amorphous HfO2 with 6.7 OH per nm², reaction O-H* + InMe3 → O-InMe2* + CH4 (InMe3 = trimethylindium) at a full inhibitor layer of butanethiol (bound by BuSH + OH* → C4H9S* + H2O; 3.3 per nm²), less one molecule per cell,, 1.19 nm² cell, gas at 10 Pa by transition-state theory on r2SCAN+rVV10 (remark: not checked against measurements; one patch of a glass that a learned potential made; with estimated vibrations) → log10 of the net rate per site in s⁻¹ at 150 °C, ignoring competing reactions 2.4, log10 of the net rate per site in s⁻¹ at 250 °C, ignoring competing reactions 1.6, log10 of the net rate per site in s⁻¹ at 350 °C, ignoring competing reactions 1.1
clean Ru(0001), reaction HfCp2Me2 → C12H15Hf* + H* (by C-H scission; HfCp2Me2 = bis(cyclopentadienyl)dimethylhafnium) at a full inhibitor layer of trimethoxy(propyl)silane (bound by Si(nPr)(OMe)3 → SiC6H15O3* + ½ H2; 1.9 per nm²), 10 Pa gas pressure, 1.57 nm² cell by transition-state theory on r2SCAN+rVV10 (remark: not checked against measurements; an unconfirmed saddle; assumes that the H is carried off; the inhibitors move aside, over an unknown barrier; with estimated vibrations) → log10 of the net rate per site in s⁻¹ at 150 °C, ignoring competing reactions -5.9, log10 of the net rate per site in s⁻¹ at 250 °C, ignoring competing reactions -5.4, log10 of the net rate per site in s⁻¹ at 350 °C, ignoring competing reactions -5.1
amorphous Al2O3 with 7.2 OH per nm², reaction [C8H17O3P]H* + MoO2Cl2 → [C8H17O3P]MoO2Cl* + HCl at a full inhibitor layer of octylphosphonic acid (bound by OctPO3H2 → OctPO3H2*; 4.5 per nm²), 1.11 nm² cell, gas at 10 Pa by transition-state theory on r2SCAN+rVV10 (remark: not checked against measurements; a chelated product may be lower; from a constrained structure, not a true saddle; one patch of a glass that a learned potential made; the constraint may raise the top; the products lie above the transition state; the reference layer relaxed to a lower form; the slab has a lower form; with estimated vibrations) → log10 of the net rate per site in s⁻¹ at 250 °C, ignoring competing reactions -10.1, log10 of the net rate per site in s⁻¹ at 400 °C, ignoring competing reactions -7.6, log10 of the net rate per site in s⁻¹ at 550 °C, ignoring competing reactions -6.1
clean Cu(111), reaction Hf(MeCp)2Me2 → Hf(MeCp)2Me* + Me* (Hf(MeCp)2Me2 = dimethylbis(methylcyclopentadienyl)hafnium) at a full inhibitor layer of butanethiol (bound by BuSH → C4H9S* + ½ H2; 6.1 per nm²), 10 Pa gas pressure, 1.48 nm² cell by transition-state theory on optB88-vdW//r2SCAN+rVV10 (remark: not checked against measurements; a higher saddle may lie on the way; a product has no bond to the surface, and might desorb; a surface atom is drawn up, over an unknown barrier; from a constrained structure, not a true saddle; the product can fall back, so it assumes a further step that takes 1 s; the top may be a constrained point on the way into the layer; with estimated vibrations) → log10 of the net rate per site in s⁻¹ at 150 °C, ignoring competing reactions -35.1, log10 of the net rate per site in s⁻¹ at 250 °C, ignoring competing reactions -29.7, log10 of the net rate per site in s⁻¹ at 350 °C, ignoring competing reactions -27.1
a-Si₃N₄ with 4.3 NH₂/nm² and 4.3 NH/nm², reaction [C9H21NO3Si]H* + Ru(EtCp)2 → [C9H21NO3Si]Ru(EtCp)* + EtCpH (Ru(EtCp)2 = bis(ethylcyclopentadienyl)ruthenium) at a full inhibitor layer of (3-aminopropyl)triethoxysilane (bound by APTES → SiC9H22NO3* + H*; 1.7 per nm²), 10 Pa gas pressure, 1.16 nm² cell by transition-state theory on ωB97M-V//r2SCAN+rVV10 (remark: not checked against measurements; a spectator ligand has slipped on or left its metal; an unconfirmed saddle; its edge-sharing tetrahedra may be unusually reactive; one patch of a glass that a learned potential made; the reference layer relaxed to a lower form; the separated products may be too high; the slab has a lower form; with estimated vibrations) → log10 of the net rate per site in s⁻¹ at 150 °C, ignoring competing reactions -39.8, log10 of the net rate per site in s⁻¹ at 250 °C, ignoring competing reactions -32.5, log10 of the net rate per site in s⁻¹ at 350 °C, ignoring competing reactions -27.4
pristine TiN(100), reaction Ru(acac)2(CO)2 → C12H13O6Ru* + H* (by C-H scission, with the H going to the surface's N; Ru(acac)2(CO)2 = bis(acetylacetonato)dicarbonylruthenium), 10 Pa gas pressure, 1.78 nm² cell by transition-state theory on r2SCAN+rVV10 (remark: this method missed its lab check on sticking probabilities; the adsorbed molecule has a nearly broken bond; the product can fall back, so it assumes a further step that takes 1 s) → log10 of the net rate per site in s⁻¹ at 150 °C, ignoring competing reactions -10.6, log10 of the net rate per site in s⁻¹ at 250 °C, ignoring competing reactions -9.1, log10 of the net rate per site in s⁻¹ at 350 °C, ignoring competing reactions -8.1, log10 of the net rate per site in s⁻¹ at 450 °C, ignoring competing reactions -7.3
bare cubic TaN(100), distorted, reaction Ta(NMe2)5 → Ta(NMe2)4* + NMe2* (Ta(NMe2)5 = pentakis(dimethylamido)tantalum) at a full inhibitor layer of aniline (bound by aniline → C6H6N* + ½ H2; 3.9 per nm²), 1.54 nm² cell, gas at 10 Pa by transition-state theory on optB88-vdW//r2SCAN+rVV10 (remark: not checked against measurements; a structure isn't fully relaxed; from a constrained structure, not a true saddle; its electronic state is in doubt; the final products' energy is unknown; the ideal slab's distortion is peculiar to this cell; with estimated vibrations) → log10 of the net rate per site in s⁻¹ at 150 °C, ignoring competing reactions -74.5, log10 of the net rate per site in s⁻¹ at 250 °C, ignoring competing reactions -61.3, log10 of the net rate per site in s⁻¹ at 350 °C, ignoring competing reactions -52.4
a-WO₃ (4.1 OH nm⁻²), modelling the native oxide of tungsten, bearing the surface product of O-H* + MoO₂Br₂ → O-MoO₂Br* + HBr, reaction MoO2Br* + H2 → MoHOBr(OH)*, 10 Pa gas pressure, 1.46 nm² cell by transition-state theory on rev-vdW-DF2//r2SCAN+rVV10 (remark: not checked against measurements; one patch of a glass that a learned potential made; the product can fall back, so it assumes a further step that takes 1 s; with estimated vibrations) → log10 of the net rate per site in s⁻¹ at 150 °C, ignoring competing reactions -16.1, log10 of the net rate per site in s⁻¹ at 250 °C, ignoring competing reactions -15.2, log10 of the net rate per site in s⁻¹ at 350 °C, ignoring competing reactions -14.7, log10 of the net rate per site in s⁻¹ at 450 °C, ignoring competing reactions -14.3
clean Co(0001), reaction [C5H14NSi]* + CoCp(CO)2 → C5H5* + [C5H14NSi]Co(CO)2* (CoCp(CO)2 = dicarbonyl(cyclopentadienyl)cobalt) at a full inhibitor layer of (dimethylamino)trimethylsilane (bound by SiMe3(NMe2) → SiC5H14N* + ½ H2; 2.0 per nm²), less one molecule per cell,, 10 Pa gas pressure, 1.47 nm² cell by transition-state theory on rev-vdW-DF2//r2SCAN+rVV10 (remark: not checked against measurements; from a constrained structure, not a true saddle; with estimated vibrations) → log10 of the net rate per site in s⁻¹ at 150 °C, ignoring competing reactions -18.1, log10 of the net rate per site in s⁻¹ at 250 °C, ignoring competing reactions -12.1, log10 of the net rate per site in s⁻¹ at 350 °C, ignoring competing reactions -8.1
bare W(110), reaction MoCp2H2 → C10H11Mo* + H* (by C-H scission; MoCp2H2 = bis(cyclopentadienyl)dihydridomolybdenum) at a full inhibitor layer of bis(dimethylamino)dimethylsilane (bound by SiMe2(NMe2)2 → SiC4H12N* + C2H6N*; 1.3 per nm²), 1.48 nm² cell, gas at 10 Pa by transition-state theory on rev-vdW-DF2//r2SCAN+rVV10 (remark: not checked against measurements; an unconfirmed saddle; assumes that the H is carried off; other bonds change too; the inhibitors move aside, over an unknown barrier; the top may be a constrained point on the way into the layer; with estimated vibrations) → log10 of the net rate per site in s⁻¹ at 150 °C, ignoring competing reactions -5.5, log10 of the net rate per site in s⁻¹ at 250 °C, ignoring competing reactions -4.7, log10 of the net rate per site in s⁻¹ at 350 °C, ignoring competing reactions -4.0
clean Mo(110), reaction MoO2Cl2 → MoO2Cl* + Cl* at a full inhibitor layer of pinacolborane (bound by HBpin → BC6H12O2* + ½ H2; 2.6 per nm²), 10 Pa gas pressure, 1.54 nm² cell by transition-state theory on optB88-vdW//r2SCAN+rVV10 (remark: not checked against measurements; from a constrained structure, not a true saddle; its electronic state is in doubt; other bonds change too; the adsorbed precursor is ionized, so this holds only at about one per cell; the top may be a constrained point on the way into the layer; with estimated vibrations) → log10 of the net rate per site in s⁻¹ at 250 °C, ignoring competing reactions -5.1, log10 of the net rate per site in s⁻¹ at 400 °C, ignoring competing reactions -4.1, log10 of the net rate per site in s⁻¹ at 550 °C, ignoring competing reactions -3.4
(0001)-oriented wurtzite ZnO with a hydroxyl-terminated surface carrying 5.6 bridged OH groups/nm², reaction HfCl4 → HfCl3* + Cl* at a full inhibitor layer of butanethiol (bound by BuSH + OH* → C4H9S* + H2O; 5.5 per nm²), less one molecule per cell,, 10 Pa gas pressure, 1.44 nm² cell by transition-state theory on HSE06-D3(BJ)//r2SCAN+rVV10 (remark: not checked against measurements; from a constrained structure, not a true saddle; in the adsorbed product the ligand only bridges to the surface; other bonds change too; the polar slab has an unscreened field; the top may be a constrained point on the way into the layer; the top of the way in, as none of the reaction's own was located; with estimated vibrations) → log10 of the net rate per site in s⁻¹ at 150 °C, ignoring competing reactions -2.8, log10 of the net rate per site in s⁻¹ at 250 °C, ignoring competing reactions -2.5, log10 of the net rate per site in s⁻¹ at 350 °C, ignoring competing reactions -2.2